r2SCAN+rVV10 predicts that the reaction Br* + H* → HBr(g) (recombinative desorption) at the two atoms of one dimer (Ge-Br and Ge-H) on 2×1-reconstructed Si(001) with all other surface sites terminated by Cl (computational cell spanning 2.36 nm^2) has a TS bond length of the new Br-H bond of 1.48 Å, a TS bond length of the scissile Ge-H bond of 2.49 Å and a TS bond length of the scissile Ge-Br bond of 2.70 Å.
rev-vdW-DF2 predicts that Co_3 cluster on the bare buckled-dimer Si(100) surface in its p(2×2) cell (without surface reaction) (remark: the same calculation in r2SCAN+rVV10 missed its lab check; an atom lies within the surface; rests on an intact structure that is metastable against reacting with the surface; the flat form isn't level) has an energy of the heaped or upright form less the flat-lying form of -0.97 eV.
r2SCAN ΔSCF gives a lithium–sulfur defect pair (Li<sub>Zn</sub>–S<sub>O</sub>) in zincite (ZnO) (charge -1, atom: Li with 3 O at 1.93 to 1.94 Å and 1 S at 2.27 Å, part of the defect) (remark: such values missed their lab check, which had only other elements) a Li 1s binding energy minus that of lithium substituting for zinc in charge state -1 of -0.08 eV, an initial-state Li 1s binding-energy shift with respect to the Li_Zn defect with charge -1 of 0.18 eV and a core-hole screening contribution to the Li 1s binding-energy shift with respect to substitutional Li_Zn with charge -1 of -0.26 eV.
r2SCAN+rVV10 gives a free-standing (001) slab of monoclinic (P21/c) HfO<sub>2</sub> with 6 cation layers (NH<sub>3</sub> coverage of 2 per 26 Å² on each side) (remark: not checked against measurements; sensitive to the arrangement of H; the k-mesh can miss a band edge) an ionisation potential averaged over the two faces of 4.36 eV.
transition-state theory on r2SCAN+rVV10 predicts that the reaction O-H* + WF6 → O-WF5* + HF at a full inhibitor layer of acetic acid (bound by AcOH + OH* → C2H3O2* + H2O; 3.4 per nm²), less one molecule per cell, on a-SiO<sub>2</sub> (4.1 OH/nm²) (surface cell area 1.45 nm², p = 10 Pa) (remark: not checked against measurements; one patch of a glass that a learned potential made; the slab has a lower form; with estimated vibrations) has an activation energy for reaction out of the adsorbed state from the Arrhenius equation at 400 °C of 0.70 eV, a base-10 logarithm of the Arrhenius A factor for reaction from the adsorbed precursor state in s⁻¹ at 400 °C of 11.9, a log10 k<sub>fwd</sub> (k<sub>fwd</sub> in s⁻¹, adsorbed reactant) at 400 °C of 6.6, a log10 of the rate constant of the reverse reaction in s⁻¹ at 400 °C of 7.2 and a lg of the reactive collision probability at the surface at 400 °C of -6.9.
r2SCAN+rVV10 gives AlMe2(OiPr) adsorbed on a free monolayer of MoS2 (molecularly adsorbed at 0.72 per nm²) a q<sub>ads</sub> (Bader, net) of 0.03 e and a vacuum level shift upon adsorption of 0.09 eV.
HSE06-D3(BJ)//r2SCAN+rVV10 with a ωB97M-V cluster correction predicts that the reaction SiH4(g) + Cl* → H* + SiH3Cl(g) (exchange with a surface group; the two bonds swap partners) at a surface Ge atom on Cl-terminated Ge(111) (1.25 nm² simulation cell) (remark: not checked against measurements) has an adsorption energy prior to reaction, negative for binding of -0.16 eV, an energy of the separated products relative to the separated reactants of -0.25 eV, a reaction energy excluding product desorption (separated reactants to adsorbed products) of -0.53 eV and a desorption energy of the volatile product of 0.28 eV.
HSE06 on r2SCAN+rVV10 geometries gives the 180° domain wall on the (31-40) plane in wurtzite AlP (IDB* wall with one kink per 3.5 unit cells, moving by kink propagation, -3% biaxial strain in the basal plane) (remark: not checked against measurements) a domain wall formation energy per unit area of 272.7 mJ/m² and a Peierls barrier of the domain wall per unit area of 143.8 mJ/m².
DFT-LDA predicts that rocksalt MgO ((001)-oriented film under -1% biaxial strain, space group I4/mmm) (remark: not checked against measurements) has a strain energy relative to the unstrained cell of 4.3 meV per formula unit and an average in-plane stress (tensile positive) of -4.0 GPa.
r2SCAN + transition-state theory with r2SCAN vibrations predicts that Al2 Ca1 [Fd-3m, no. 227] (stoichiometric composition) (remark: this method missed its lab check on diffusion in compounds; a lower path may exist) has an activation energy for net-transport (non-tracer) diffusion of whole formula units at 300 °C of 2.16 eV, a log10 of the mass-transport (not tracer) diffusion coefficient of whole formula units in cm²/s at 100 °C of -30.7, a log10 of the mass-transport (not tracer) diffusion coefficient of whole formula units in cm²/s at 300 °C of -20.5, a log10 of the mass-transport (not tracer) diffusion coefficient of whole formula units in cm²/s at 400 °C of -17.7, a pre-exponential factor of the net-transport (non-tracer) diffusion coefficient of whole formula units of 0.03 cm²/s and a formula-unit diffusion activation volume for net mass transport, not tracer diffusion of 1.50 atomic volumes.
CCSD(T)//ωB97X-D3(BJ) gives the gas-phase dissociative ionization e⁻ + InCl(NH2) → In(NH2) + Cl⁺ + 2 e⁻ (remark: not checked against measurements) a thermodynamic threshold energy at 0 K of 15.08 eV.
LAK ΔSCF on r2SCAN geometries predicts that an In atom (neighbours O at 2.10, 2.14, 2.16, 2.18, 2.19 and 2.27 Å; nearest metal Ga at 3.10 Å; 3.06 Å from the defect) at interstitial H (charge +1; as a hydroxyl; nearest metals Ga at 2.4 Å, Ga at 2.5 Å, In at 2.6 Å, In at 2.9 Å and In at 3.1 Å) in In-Ga-O in the amorphous phase (In:Ga at. ratio 1:2) (remark: not checked against measurements; a learned potential made the glass; without the cell's charged background, about 0.2 eV higher per unit of positive charge) has an In 3d core-level shift (CLS) from the mean In binding energy in the pristine film of -0.16 eV.
r2SCAN + Landauer transport gives P substituting for Si at the (110) twin boundary in MnP-type NiSi (2.94 solute atoms per nm²) (remark: this method missed its lab check on pure metals' clean boundaries; may not be converged) a Δγ<sub>GB</sub> (specific resistance change from the clean GB) of 0.060 fΩ m², an area-normalized resistance of 1.23 fΩ m², a mean electron reflection probability of 42.7 % and an area-normalized Landauer conductance of 0.3465 ×10¹⁵ S/m².
optB88-vdW//rev-vdW-DF2 gives the reaction MoF5(g) + 5/2 chd(g) → Mo(s) + 5/2 C6H6(g) + 5 HF(g) (chd: 1,3-cyclohexadiene) (remark: this method missed its lab check, putting depositions too far uphill) an electronic reaction energy ΔE<sub>r</sub> of 0.47 eV, a free energy change of the reaction at 200 °C, 1 bar of each gas of -2.00 eV, a free energy change of the reaction at 300 °C, 1 bar of each gas of -2.48 eV and a free energy change of the reaction at 400 °C, 1 bar of each gas of -2.97 eV.
ωB97M-V/C-PCM//B3LYP-D4 gives the aqueous cleavage of the Si-O bond of Si(CH3)3-OSi(OH)3 (a cluster model of a silylated oxide or low-k film) by water (helped by ethylenediamine) (3 additional explicit H₂O, etchant at 1 mol L⁻¹, associative reaction path) (remark: this method missed its lab check; the change with temperature is unreliable) a lg(k/s⁻¹) per bond from Eyring theory at 80 °C and c(etchant) = 1 mol/L of -3.3.
r2SCAN+rVV10//rev-vdW-DF2 gives the dissociation step MoO(HCl)(NH)Cl(ad) → MoO(NH)Cl(ad) + HCl(ad) on β-Mo<sub>2</sub>N(001) with mixed Mo/N termination (remark: this method puts whole depositions too far uphill) a ΔE of reaction with adsorbates at infinite separation of 0.03 eV.
r2SCAN ΔSCF on r2SCAN+rVV10 geometries gives a B atom (bonded to 3 H, and to 3 Ru of the surface) of intact adsorbed BH3 on clean Ru(0001) (surface concentration Γ = 0.99 nm⁻²) (remark: its lab check passed, but had no case like this) a B 1s BE (vs. E<sub>F</sub>, one-point calibration to experiment) of 188.77 eV.
PBEsol + Boltzmann transport with a constant relaxation time predicts that B2 HfRu [Pm-3m, no. 221] (structure optimized with r2SCAN) (remark: the same calculation in r2SCAN missed its lab check on Hall coefficients for a constant mean free path) has an ordinary Hall coefficient R<sub>0</sub> in the weak-field limit at 295 K (negative for electron-like carriers) of 3.21 ×10⁻¹⁰ m³/C.
a mean-field microkinetic model on rev-vdW-DF2 (worse than guessing on published processes) gives thermal CoSi<sub>2</sub> ALD on Si-terminated CoSi<sub>2</sub>(111) with the amidinate precursor Co(Me-amd)2 pulsed before the co-reactant SiH<sub>3</sub>N(CH<sub>3</sub>)<sub>2</sub> (doses: 10 Pa for 2 s then 100 Pa for 10 s, with 5 s purges, Me-amd: N,N'-dimethylacetamidinate) (remark: this model missed its lab check; growth from the precursor alone may be false; the precursor already loosens a ligand as it lands; the model has no sink for the precursor's carbon, so any that stays limits growth; rests on which adsorbates are assumed to crowd each other; the precursor may go on decomposing, so the real window may end far lower; the film may be impure; a dose's limit may be the assumed depth at some temperatures) a T<sub>min</sub> of the ALD window (scan range 50–400 °C) of 275 °C.
r2SCAN meta-GGA predicts that a Zn atom (bonded to 4 O; 2.46 Å from the defect) at interstitial H (charge -1; as H on metal; nearest metals Ga at 1.5 Å, Ga at 2.3 Å, Zn at 2.5 Å, Zn at 3.0 Å and Ga at 3.1 Å) in amorphous oxide with a metal composition of In:Ga:Zn = 1:1:4 (remark: not checked against measurements; a learned potential made the glass; usually not the lowest form at this charge; without the cell's charged background, about 0.2 eV higher per unit of positive charge; with the core hole its sign may differ) has a ΔE<sub>B</sub>(Zn 1s, initial state) with respect to the pristine-film Zn average of -0.12 eV and a change in the atom's initial-state Zn 1s binding energy on introducing the defect of -0.07 eV.
r2SCAN+rVV10//rev-vdW-DF2 predicts that the (111) surface of Si1 Ti1 [Pnma, no. 62] (outer planes as cut: Ti/Si/Si/Ti at depths of 0.0/0.6/1.0/1.6 Å, axes: 6.5 × 3.6 × 5.0 Å) (remark: not checked against measurements) has a surface energy of 2.54 J m⁻².
DD-RSH-CAM predicts that erbium at the carbon position in 4H-SiC [P6<sub>3</sub>mc, no. 186] (lattice site of multiplicity 2 and Wyckoff letter a, bonded to 4 Si, bond lengths averaging 1.89 Å) (remark: this method missed its lab check; 4f levels left out) has a (+1/-1) defect level above the top of the valence band of 2.66 eV and a (+1/-1) defect level below the bottom of the conduction band of 0.67 eV.
HSE06 ΔSCF on r2SCAN geometries gives an O atom (neighbours Ga at 1.81 Å (which has 4 O), Ga at 1.92 Å (5 O), In at 2.19 Å (6 O); 1.67 Å from the defect) at an O vacancy (charge +2; the missing O was bonded to 3 Ga; nearest metals Ga at 2.0 Å, Ga at 2.1 Å, Ga at 2.2 Å, Zn at 2.7 Å and Zn at 3.1 Å) in amorphous In-Ga-Zn oxide (In:Ga:Zn = 1:2:1) (remark: not checked against measurements; a learned potential made the glass; without the cell's charged background, about 0.2 eV higher per unit of positive charge) an O 1s core-level shift (CLS) from the mean O binding energy in the pristine film of 0.23 eV.
r2SCAN meta-GGA gives a Zn atom (bonded to 4 O; 2.79 Å from the defect) at interstitial H (charge +1; as a hydroxyl; nearest metals Zn at 2.5 Å, Zn at 2.6 Å, In at 2.6 Å, In at 2.6 Å and Zn at 2.8 Å) in In-Zn-O in the amorphous phase (In:Zn at. ratio 1:2) (remark: such values missed their lab check; a learned potential made the glass) a ⁶⁷Zn quadrupolar coupling constant C_Q of -11.3 MHz and a η (EFG) of 0.73.